Computed values

amorphous gallium-zinc oxide (1:1 Ga:Zn), O atom (bonded to 3 Ga; 3.52 Å from the defect) at interstitial H (charge -1; as a hydroxyl; nearest metals Ga at 2.4 Å, Zn at 2.5 Å, Zn at 2.5 Å, Ga at 2.8 Å and Ga at 3.0 Å) by r²SCAN (remark: such values missed their lab check; a learned potential made the glass; metals trap two of the electrons) => ¹⁷O NMR quadrupolar coupling parameter C_Q 5.99 MHz, EFG tensor asymmetry 0.26
amorphous Ga-Zn oxide (Ga:Zn = 2:1), O atom (bonded to 2 Ga and 1 Zn; 3.00 Å from the defect) at an O vacancy holding one H (charge +1; as H on metal; the missing O was bonded to 2 Ga and 2 Zn; nearest metals Ga at 1.7 Å, Ga at 2.2 Å, Zn at 2.5 Å, Zn at 2.5 Å and Zn at 2.9 Å) by LAK on r2SCAN geometries (remark: such values missed their lab check; a learned potential made the glass) => ¹⁷O NMR quadrupolar coupling parameter C_Q 3.82 MHz
amorphous indium-gallium oxide (1:2 In:Ga), O atom (bonded to 3 In and 1 Ga; 3.99 Å from the defect) at an O vacancy holding two H (charge 0; as two H on metals; the missing O was bonded to 3 Ga; nearest metals Ga at 1.9 Å, Ga at 2.3 Å, Ga at 2.4 Å, Ga at 2.9 Å and Ga at 3.0 Å) by LAK on r2SCAN geometries (remark: such values missed their lab check; a learned potential made the glass) => ¹⁷O NMR quadrupolar coupling parameter C_Q 4.20 MHz
amorphous In-Ga-Zn-O (In:Ga:Zn = 3:1:1), O atom (bonded to 1 In, 1 Ga and 1 Zn; 3.22 Å from the defect) at an O vacancy holding one H (charge -1; as H on metal; the missing O was bonded to 4 In; nearest metals In at 2.1 Å, In at 2.1 Å, In at 2.5 Å, In at 2.6 Å and In at 2.8 Å) by HSE06 on r2SCAN geometries (remark: such values missed their lab check; a learned potential made the glass; it may ionize in a larger cell; metals trap two of the electrons, and in HSE06 such forms are almost never as stable as charge +1) => ¹⁷O NMR quadrupolar coupling parameter C_Q 4.66 MHz
amorphous In-Ga-Zn-O (In:Ga:Zn = 1:4:1), O atom (bonded to 2 Ga and 1 Zn; 2.54 Å from the defect) at an O vacancy holding two H (charge 0; as two H on metals; the missing O was bonded to 3 Ga and 1 Zn; nearest metals Ga at 1.7 Å, Ga at 2.0 Å, Ga at 2.4 Å, Zn at 2.7 Å and Ga at 3.5 Å) by HSE06 on r2SCAN geometries (remark: such values missed their lab check; a learned potential made the glass) => ¹⁷O NMR quadrupolar coupling parameter C_Q 5.88 MHz
amorphous In-Ga-Zn-O (In:Ga:Zn = 2:1:3), O atom (bonded to 1 In, 1 Ga and 2 Zn; 3.62 Å from the defect) at an O vacancy holding one H (charge -1; as H on metal; the missing O was bonded to 1 In and 3 Zn; nearest metals In at 1.6 Å, Zn at 2.0 Å, Zn at 2.0 Å, Zn at 2.2 Å and Zn at 3.1 Å) by HSE06 on r2SCAN geometries (remark: such values missed their lab check; a learned potential made the glass; it may ionize in a larger cell; metals trap two of the electrons, and in HSE06 such forms are almost never as stable as charge +1) => ¹⁷O NMR quadrupolar coupling parameter C_Q 4.41 MHz
amorphous gallium-zinc oxide (5:1 Ga:Zn), O atom (bonded to 3 Ga at 1.79 to 1.93 Å), melt-quench model no. 8, without defects by r2SCAN with semicore states (remark: such values missed their lab check; a learned potential made the glass) => ¹⁷O NMR quadrupolar coupling parameter C_Q 5.34 MHz
amorphous indium-gallium oxide (1:5 In:Ga), O atom (bonded to 3 Ga; 3.28 Å from the defect) at an O vacancy (charge 0; the missing O was bonded to 1 In and 2 Ga; nearest metals In at 1.8 Å, Ga at 1.8 Å, Ga at 3.0 Å, Ga at 3.1 Å and Ga at 3.5 Å) by r²SCAN (remark: such values missed their lab check; a learned potential made the glass) => ¹⁷O NMR quadrupolar coupling parameter C_Q 5.51 MHz, EFG tensor asymmetry 0.13
amorphous indium-gallium oxide (3:1 In:Ga), O atom (of a hydroxyl; neighbours In at 2.16 Å (which has 6 O), In at 2.24 Å (4 O); H at 0.973 Å; 0.97 Å from the defect) at interstitial H (charge -1; as a hydroxyl; nearest metals In at 2.5 Å, Ga at 2.7 Å, In at 2.8 Å, In at 2.8 Å and In at 3.1 Å) by r²SCAN (remark: such values missed their lab check; a learned potential made the glass; metals trap two of the electrons, and in HSE06 such forms are almost never as stable as charge +1) => ¹⁷O NMR quadrupolar coupling parameter C_Q -6.59 MHz, EFG tensor asymmetry 0.43
amorphous indium-zinc oxide (1:1 In:Zn), O atom (bonded to 2 In and 1 Zn; to 3 In and 1 Zn without the defect; 3.03 Å from the defect) at an O vacancy with one H 2.2 Å away (charge -1; as H on metal; the missing O was bonded to 2 In and 1 Zn; the metals nearest to the vacant site are In at 1.6 Å, In at 1.8 Å, Zn at 2.3 Å, In at 3.2 Å and In at 3.3 Å) by HSE06 on r2SCAN geometries (remark: such values missed their lab check; a learned potential made the glass; the structure isn't a minimum in HSE06; it may ionize in a larger cell; metals trap two of the electrons, and in HSE06 such forms are almost never as stable as charge +1) => ¹⁷O NMR quadrupolar coupling parameter C_Q 3.48 MHz
amorphous In-Ga-Zn-O (In:Ga:Zn = 1:2:1), O atom (bonded to 1 In and 2 Ga; 2.86 Å from the defect) at interstitial H (charge -1; as H on metal; nearest metals Ga at 1.6 Å, Zn at 2.6 Å, Ga at 2.8 Å, Zn at 2.9 Å and In at 3.0 Å) by r²SCAN (remark: such values missed their lab check; a learned potential made the glass; usually not the lowest form at this charge; includes a lasting rearrangement of the glass) => ¹⁷O NMR quadrupolar coupling parameter C_Q 5.50 MHz, EFG tensor asymmetry 0.69
amorphous In-Ga-Zn-O (In:Ga:Zn = 5:1:6), O atom (bonded to 3 In and 1 Zn; 3.26 Å from the defect) at an O vacancy (charge 0; the missing O was bonded to 3 In and 1 Zn; nearest metals Zn at 1.6 Å, In at 2.1 Å, In at 2.3 Å, In at 2.8 Å and In at 2.9 Å) by LAK on r2SCAN geometries (remark: such values missed their lab check; a learned potential made the glass) => ¹⁷O NMR quadrupolar coupling parameter C_Q -1.72 MHz
amorphous indium-zinc oxide (5:1 In:Zn), O atom (bonded to 3 In; 3.26 Å from the defect) at an O vacancy holding one H (charge +1; as H on metal; the missing O was bonded to 3 In; nearest metals In at 2.1 Å, In at 2.3 Å, In at 2.4 Å, Zn at 3.1 Å and In at 3.8 Å) by r²SCAN (remark: such values missed their lab check; a learned potential made the glass) => ¹⁷O NMR quadrupolar coupling parameter C_Q -4.96 MHz, EFG tensor asymmetry 0.74
amorphous indium-zinc oxide (1:3 In:Zn), O atom (neighbours Zn at 1.92 Å (which has 4 O), Zn at 1.93 Å (4 O), Zn at 1.97 Å (4 O), Zn at 1.97 Å (3 O); 2.5 Å from the defect) at an O vacancy with one H 2.4 Å away (charge -1; as H on metal; the missing O was bonded to 1 In and 3 Zn; the metals nearest to the vacant site are In at 1.7 Å, Zn at 1.8 Å, Zn at 2.0 Å, Zn at 2.3 Å and In at 3.3 Å) by r²SCAN (remark: such values missed their lab check; a learned potential made the glass; it may ionize in a larger cell; metals trap two of the electrons, and in HSE06 such forms are almost never as stable as charge +1) => ¹⁷O NMR quadrupolar coupling parameter C_Q -1.11 MHz, EFG tensor asymmetry 0.28
InGaZnO4 (amorphous, low density, 4.75 g/cm³), O atom (bonded to 2 In and 1 Ga; 3.99 Å from the defect) at interstitial H (charge +1; as a hydroxyl; nearest metals Ga at 2.4 Å, Zn at 2.6 Å, In at 2.7 Å, Ga at 3.2 Å and Zn at 3.3 Å) by HSE06 on r2SCAN geometries (remark: such values missed their lab check; a learned potential made the glass; includes a lasting rearrangement of the glass) => ¹⁷O NMR quadrupolar coupling parameter C_Q 6.65 MHz
amorphous In-Ga-Zn-O (In:Ga:Zn = 2:3:1), O atom (bonded to 1 In, 2 Ga and 1 Zn; 3.41 Å from the defect) at interstitial H (charge +1; as a hydroxyl; nearest metals Zn at 2.5 Å, In at 2.7 Å, Zn at 2.7 Å, In at 2.8 Å and Ga at 3.1 Å) by HSE06 on r2SCAN geometries (remark: such values missed their lab check; a learned potential made the glass; includes a lasting rearrangement of the glass) => ¹⁷O NMR quadrupolar coupling parameter C_Q -3.07 MHz
amorphous indium-zinc oxide (2:1 In:Zn), O atom (bonded to 2 In and 2 Zn at 1.92 to 2.23 Å), melt-quench model no. 7, without defects by r2SCAN with semicore states (remark: such values missed their lab check; a learned potential made the glass) => ¹⁷O NMR quadrupolar coupling parameter C_Q 1.98 MHz
am-Ga2O3, O atom (bonded to 3 Ga; 3.88 Å from the defect) at interstitial H (charge +1; as a hydroxyl; nearest metals Ga at 2.3 Å, Ga at 2.4 Å, Ga at 2.7 Å, Ga at 2.7 Å and Ga at 3.0 Å) by LAK on r2SCAN geometries (remark: such values missed their lab check; a learned potential made the glass) => ¹⁷O NMR quadrupolar coupling parameter C_Q 5.19 MHz
amorphous indium-gallium oxide (2:1 In:Ga), O atom (bonded to 2 In and 1 Ga at 1.86 to 2.11 Å), melt-quench model no. 8, without defects by LAK on r2SCAN geometries (remark: such values missed their lab check; a learned potential made the glass) => ¹⁷O NMR quadrupolar coupling parameter C_Q 3.27 MHz
amorphous In-Ga-Zn-O (In:Ga:Zn = 3:2:1), O atom (bonded to 2 In, 1 Ga and 1 Zn; 3.38 Å from the defect) at an O vacancy holding one H (charge +1; as H on metal; the missing O was bonded to 2 In, 1 Ga and 1 Zn; nearest metals Ga at 1.8 Å, Zn at 2.1 Å, In at 2.2 Å, In at 2.5 Å and In at 3.4 Å) by r²SCAN (remark: such values missed their lab check; a learned potential made the glass) => ¹⁷O NMR quadrupolar coupling parameter C_Q 1.60 MHz, EFG tensor asymmetry 0.85
amorphous gallium-zinc oxide (1:2 Ga:Zn), O atom (bonded to 1 Ga and 2 Zn; 3.75 Å from the defect) at an O vacancy holding one H (charge +1; as H on metal; the missing O was bonded to 1 Ga and 2 Zn; nearest metals Ga at 1.8 Å, Zn at 1.9 Å, Zn at 2.6 Å, Zn at 3.4 Å and Ga at 3.4 Å) by HSE06 on r2SCAN geometries (remark: such values missed their lab check; a learned potential made the glass) => ¹⁷O NMR quadrupolar coupling parameter C_Q 5.03 MHz
amorphous In-Ga-Zn-O (In:Ga:Zn = 1:3:6), O atom (bonded to 1 In and 3 Zn at 1.90 to 2.21 Å), melt-quench model no. 8, without defects by r2SCAN with semicore states (remark: such values missed their lab check; a learned potential made the glass) => ¹⁷O NMR quadrupolar coupling parameter C_Q -2.66 MHz
amorphous indium-gallium oxide (1:1 In:Ga), O atom (bonded to 3 In and 1 Ga; 2.89 Å from the defect) at an O vacancy with one H 2.1 Å away (charge -1; as H on metal; the missing O was bonded to 2 In and 1 Ga; the metals nearest to the vacant site are Ga at 1.6 Å, In at 2.0 Å, In at 2.2 Å, In at 3.7 Å and Ga at 3.7 Å) by r²SCAN (remark: such values missed their lab check; a learned potential made the glass; it may ionize in a larger cell; metals trap two of the electrons, and in HSE06 such forms are almost never as stable as charge +1) => ¹⁷O NMR quadrupolar coupling parameter C_Q 1.73 MHz, EFG tensor asymmetry 0.65
amorphous In-Zn oxide (In:Zn = 1:2), O atom (bonded to 4 In; 2.73 Å from the defect) at an O vacancy holding one H (charge -1; as H on metal; the missing O was bonded to 2 In and 2 Zn; nearest metals Zn at 1.9 Å, In at 2.1 Å, Zn at 2.4 Å, In at 2.5 Å and Zn at 2.9 Å) by HSE06 on r2SCAN geometries (remark: such values missed their lab check; a learned potential made the glass; it may ionize in a larger cell; metals trap two of the electrons, and in HSE06 such forms are almost never as stable as charge +1; includes a lasting rearrangement of the glass) => ¹⁷O NMR quadrupolar coupling parameter C_Q 1.11 MHz
amorphous In-Ga-Zn-O (In:Ga:Zn = 2:1:2), O atom (bonded to 1 In and 3 Zn; 3.64 Å from the defect) at an O vacancy holding one H (charge +1; as H on metal; the missing O was bonded to 2 Ga and 1 Zn; nearest metals Ga at 1.7 Å, Zn at 2.1 Å, Ga at 2.8 Å, Zn at 2.9 Å and In at 3.4 Å) by HSE06 on r2SCAN geometries (remark: such values missed their lab check; a learned potential made the glass; includes a lasting rearrangement of the glass) => ¹⁷O NMR quadrupolar coupling parameter C_Q 2.58 MHz
amorphous In-Ga-Zn-O (In:Ga:Zn = 10:1:1), O atom (bonded to 3 In and 1 Zn at 2.09 to 2.27 Å), melt-quench model no. 7, without defects by LAK on r2SCAN geometries (remark: such values missed their lab check; a learned potential made the glass) => ¹⁷O NMR quadrupolar coupling parameter C_Q -2.93 MHz